Computed values

PBEsol + Boltzmann transport with a constant mean free path run on Ni3Sn-type Mg0.75Cd0.25, r2SCAN structure (remark: not checked against measurements) finished: transverse orbital magnetoresistance Δρ/ρ (averaged over three axes, with field times mean free path at 100 T nm) = 5.8 %, transverse orbital magnetoresistance Δρ/ρ (averaged over three axes, with field times mean free path at 1000 T nm) = 110 %, longitudinal orbital magnetoresistance Δρ/ρ (averaged over three axes, with field times mean free path at 100 T nm) = 3.1 %, longitudinal orbital magnetoresistance Δρ/ρ (averaged over three axes, with field times mean free path at 1000 T nm) = 42 %
PBEsol run on Ti-doped orthorhombic Pbcn Hf0.5Zr0.5O2 with 18.8% of cation sites doped, stress-free, one quasi-random Hf13Zr13Ti6O64 cell (remark: not checked against measurements) finished: calculated band gap (counting any defect levels) = 3.32 eV
HISS run on H at an interstitial site in amorphous Ga-Zn oxide (Ga:Zn = 1:1 at. ratio), 162-atom sample no. 6 (remark: a learned potential made the glass; not checked against measurements) finished: transition level below conduction band (+1/-1, between each charge's most stable site, counting only the hydride at -1) = -0.08 eV, transition level below conduction band (+1/-1, between each charge's most stable site) = -0.08 eV
r²SCAN run on amorphous In-Ga-Zn oxide (In:Ga:Zn = 5:1:3), 11 O atoms (those within 4 Å of the defect) at an O vacancy (charge 0; the missing O was bonded to 3 In and 1 Ga; nearest metals In at 2.0 Å, In at 2.1 Å, In at 2.3 Å, Ga at 2.6 Å and In at 3.5 Å) (remark: not checked against measurements; a learned potential made the glass; it may ionize in a larger cell) finished: mean initial-state O 1s binding-energy shift (relative to the same atoms without the defect) = -0.01 eV
PBE0-D3(BJ)//ωB97X-D3(BJ) run on the gas-phase dissociative electron attachment e⁻ + NbEtF4 → NbEtF3⁻ + F (remark: not checked against measurements; a ground state's spin is unsure) finished: thermochemical threshold energy at 0 K = 4.46 eV
optB86b-vdW on r²SCAN geometries run on WN [Pm-3m], dissolved Co, rich limits set by the pure elements or spontaneous vacancies, ignoring other compounds (remark: not checked against measurements; this route is in doubt) finished: equilibrium activation energy of diffusion as an interstitial, from its most stable site (W-rich) = 5.40 eV, equilibrium activation energy of diffusion as an interstitial, from its most stable site (N-rich) = 5.40 eV
rev-vdW-DF2//r²SCAN+rVV10 run on bare Cu(111) slab, reaction BuSH → SH* + C4H9* (BuSH = butanethiol), 0.88 nm² cell (remark: not checked against measurements) finished: reaction energy (from the separated reactants to the adsorbed products, with the surface annealed) = -0.78 eV
CCSD(T)//ωB97X-D3(BJ) run on the gas-phase dissociative ionization e⁻ + AlFI → AlF + I⁺ + 2 e⁻ (remark: not checked against measurements) finished: thermochemical threshold energy at 0 K = 11.63 eV
HSE06 run on monoclinic HfO2 [P21/c], interstitial Li, charge +1 (remark: rough, as an atom is too loosely held to be harmonic) finished: on-site force constant of Li (softest direction) = 1.6 eV/Å², on-site force constant of Li (intermediate direction) = 6.9 eV/Å², on-site force constant of Li (stiffest direction) = 13.5 eV/Å²
r²SCAN run on 4H-SiC [P63mc], Ni on C's site, on the 2a site with 4 Si neighbours at a mean 1.89 Å finished: unpaired electrons (charge +2) = 0.0, unpaired electrons (charge +1) = 1, local moment on the Ni atom (charge +1, in its PAW sphere) = 0.16 μB
optB88-vdW//rev-vdW-DF2 run on SiF2N(CH3)2 on δ-Ni2Si(100), Ni-terminated, in the b < a < c axis setting (remark: the same calculation in rev-vdW-DF2 missed its lab check) finished: formation energy (against CH4(g), NH3(g), SiH4(g), HF(g) and H2(g)) = -3.13 eV
r²SCAN run on amorphous InGaZnO4 of low density (5.53 g/cm³), In atom (bonded to 5 O; 3.59 Å from the defect) at an O vacancy holding two H (charge 0; as two H on metals; the missing O was bonded to 2 In and 1 Zn; nearest metals In at 2.0 Å, Zn at 2.1 Å, In at 2.1 Å, Zn at 3.6 Å and Zn at 3.6 Å) (remark: not checked against measurements; a learned potential made the glass; with the core hole its sign may differ) finished: initial-state In 1s binding-energy shift (relative to its element's mean in the defect-free film) = -0.01 eV, initial-state In 1s binding-energy shift (relative to the same atom without the defect) = 0.05 eV
HSE06 on r²SCAN geometries run on amorphous In-Ga-Zn oxide (In:Ga:Zn = 2:1:1), O atom (bonded to 2 In, 1 Ga and 1 Zn; 3.00 Å from the defect) at interstitial H (charge -1; as a hydroxyl; nearest metals Zn at 2.5 Å, Zn at 2.6 Å, Ga at 2.7 Å, In at 2.8 Å and Ga at 3.0 Å) (remark: such values missed their lab check; a learned potential made the glass; the structure isn't a minimum in HSE06; metals trap two of the electrons, and in HSE06 such forms are almost never as stable as charge +1; includes a lasting rearrangement of the glass) finished: quadrupole coupling C_Q of ¹⁷O = 1.68 MHz
PBEsol run on hydroxylated bixbyite In2O3(111), with 3.4 bridging OH per nm², band of the bend of OH bonded to Hf and In (the lower in wavenumber of 2 such; one mode per cell) at the reacting site after the step O-H* + HfCl4 → O-HfCl3* + HCl, 1.8 nm² cell (remark: such values missed their lab check in r2SCAN+rVV10; the product may have lower forms) finished: harmonic wavenumber = 533 cm-1
ωB97X-D3(BJ) run on gaseous Ge(OH)(dmamp), name: (1-dimethylamino-2-methyl-2-propoxo)(hydroxo)germanium finished: shortest Ge-O distance (center to ligand) = 1.824 Å, longest Ge-O distance (center to ligand) = 1.845 Å, Ge-N distance = 2.178 Å, smallest N-Ge-O angle = 80 degrees, largest N-Ge-O angle = 87 degrees, O-Ge-O angle = 99 degrees
harmonic transition-state theory on RPBE//rev-vdW-DF2 run on CH3C(O)O* → CH2C(O)O* + H* on Ir(111) finished: log10 of the forward rate constant in s⁻¹ (200 °C) = -4.1, log10 of the forward rate constant in s⁻¹ (300 °C) = -1.2, log10 of the forward rate constant in s⁻¹ (400 °C) = 0.8, log10 of the backward rate constant in s⁻¹ (300 °C, per site at unit coverages) = 5.9
r²SCAN+rVV10 run on Al_5 cluster on a 1T-PtSe2 monolayer, lowest flat-lying form (remark: the flat form isn't level) finished: shortest Al-Al distance within the cluster = 2.53 Å, shortest distance to a surface Se atom = 2.48 Å, net Hirshfeld spin moment on the cluster = 0.4 μB, adhesion energy against the free cluster frozen in this shape (positive if bound) = 4.69 eV
harmonic transition-state theory on r²SCAN+rVV10//rev-vdW-DF2 run on Al(CH3CH(CH2)CH3)Cp* → Al(CH3CH(CH2)CH3)* + Cp* on Al/Co-terminated CoAl(110) (* = adsorbed) (remark: the same calculation in rev-vdW-DF2 missed its lab check on barriers; the program warned about an electronic state; the slab's lower magnetic state isn't used) finished: log10 of the forward rate constant in s⁻¹ (200 °C) = 7.5, log10 of the forward rate constant in s⁻¹ (300 °C) = 8.5, log10 of the forward rate constant in s⁻¹ (400 °C) = 9.3
r²SCAN+rVV10 run on α-PbO2-structured TiO2 with 1 Ca replacing Ti and 1 vacant O site for every 12 formula units, lowest arrangement found, stress-free, space group P1 (remark: not checked against measurements; the α-PbO2-type cell is partly reconstructed; the α-PbO2-type cell's phonons weren't tested) finished: shortest lattice constant = 4.605 Å, middle lattice constant = 4.954 Å, longest lattice constant = 5.523 Å, volume per formula unit = 31.49 Å³, largest displacement from an ideal site = 0.83 Å
r²SCAN + harmonic transition-state theory run on •Si≡C3 defect near the SiO2/4H-SiC(11-20) interface, 0.8 Å into the 4H-SiC from interface 1, total charge 0, reaction: Si• + H2 → Si-H + H (remark: one path at one site in one model; only H's modes are counted; no tunnelling; the same calculation in HSE06 missed its lab check) finished: kinetic isotope effect on the forward rate, hydrogen over deuterium (at 125 °C) = 4.5, kinetic isotope effect on the forward rate, hydrogen over deuterium (at 400 °C) = 2.9
LAK on r²SCAN geometries run on amorphous InGaZnO_x (In/Ga/Zn molar ratio 1/1/4), Zn atom (neighbours O at 2.02, 2.03, 2.03 and 2.07 Å; nearest metal Zn at 2.88 Å; 1.96 Å from the defect) at an O vacancy (charge +1; the missing O was bonded to 1 Ga and 2 Zn; nearest metals Ga at 1.8 Å, Zn at 2.0 Å, Zn at 2.3 Å, Zn at 3.1 Å and Zn at 3.1 Å) (remark: not checked against measurements; a learned potential made the glass; the isotropic part lacks core polarization; this form is never the stable one in HSE06) finished: isotropic ⁶⁷Zn hyperfine coupling = 12.6 MHz, principal ⁶⁷Zn hyperfine value (smallest in size) = 7.4 MHz, principal ⁶⁷Zn hyperfine value (middle in size) = 11.3 MHz, principal ⁶⁷Zn hyperfine value (largest in size) = 18.9 MHz
rev-vdW-DF2//r²SCAN+rVV10 run on O2 on the hydroxylated (001) facet of anatase-phase TiO2 carrying 4.7 terminal OH groups per nm², coverage 0.78 per nm², intact (remark: not checked against measurements; the real surface's reconstruction is left out) finished: adsorption energy (negative if bound) = -0.11 eV
r²SCAN+rVV10 run on single CO molecule on freestanding graphene with a pore formed by removing one six-carbon ring and substituting N for the 6 edge atoms, in its physisorption well finished: O-C bond length in the molecule = 1.135 Å, largest displacement of an atom of the sheet = 0.01 Å, net spin moment = 0.00 μB
DD-RSH-CAM run on 2H-WS2 [P63/mmc], Cu on W's site (remark: this method missed its lab check on levels) finished: zero phonon line (electron capture at charge 0) = 1.08 eV, relaxation energy (electron capture at charge 0) = 0.05 eV, emission peak if radiative (electron capture at charge 0) = 1.03 eV, emission width at 300 K (electron capture at charge 0) = 0.12 eV
RPBE//r²SCAN+rVV10 run on 2×1 reconstruction of the clean Si(001) surface, reaction Sn (second layer) + Si (top layer) → Sn (top layer) + Si (second layer) (direct exchange between the top two layers; the two bonded atoms swap places directly, with no adatom or vacancy to help), 2.36 nm² cell (remark: not checked against measurements; a bare dimer is flat rather than buckled in some state; its electronic state is in doubt) finished: activation barrier = 0.88 eV, reverse barrier = 1.37 eV
r²SCAN+rVV10 with HSE06 band edges run on 2H-WSe2 [P6_3/mmc], Be incorporated on the W sublattice, in the growth that favours it most, with chemical potentials relative to the elements of -1.88 eV for Be and -1.83 eV for W (remark: the defect may not keep this charge in a larger cell; not checked against measurements) finished: formation energy with Fermi level at valence band top (charge +2) = 4.33 eV
r²SCAN run on VSi2 [P6_222], H interstitial finished: relaxation volume (243-site supercell) = 2.8 Å³, distance from the defect atom to the nearest V atom = 1.76 Å, Bader charge of the H defect atom = -0.69 e
LDA run on Ce-doped polar orthorhombic HfO2 (Pca2₁) with Ce on 3.12% of cation sites, stress-free, one quasi-random Hf31CeO64 cell, uniform polarization reversal through the tetragonal structure (remark: not checked against measurements) finished: switching barrier = 70.2 meV per formula unit, energy of the reversed state relative to the start, with the dopants left in place = -0.1 meV per formula unit, spontaneous polarization (half the charge switched along c) = 55.5 μC/cm²
r²SCAN with HSE06 band edges run on ferroelectric SrBi2Ta2O9, Sn incorporated on the Bi sublattice (remark: this method missed its lab check) finished: highest stable charge = 1 e, lowest stable charge = -1 e
RPBE//rev-vdW-DF2 run on splitting of surface-bound SiO into adsorbed oxygen and silicon atoms on Rh(211) (remark: not checked against measurements) finished: reaction energy (each species adsorbed separately) = 0.24 eV
HSE06 run on amorphous InGaZnO_x (In/Ga/Zn molar ratio 5/1/6), O vacancy holding one H (charge 0; as H on metal; the missing O was bonded to 2 In and 2 Zn; nearest metals In at 2.0 Å, Zn at 2.0 Å, In at 2.2 Å, Zn at 2.7 Å and Ga at 3.6 Å) (remark: not checked against measurements; a learned potential made the glass) finished: energy relative to the mean of the two neighbouring charge states (positive if this form is never stable) = 0.83 eV
rev-vdW-DF2//r²SCAN+rVV10 run on initially bare Si0.5Ge0.5(100), with buckled dimers (p(2×2)), after adsorbing 1.6 Br per nm², reaction 1/2 Br2(g) → Br(surface), 1.23 nm² cell (remark: r2SCAN+rVV10 missed its lab check on metals; one random arrangement of the alloy) finished: mean reaction energy (from zero up to this coverage) = -1.99 eV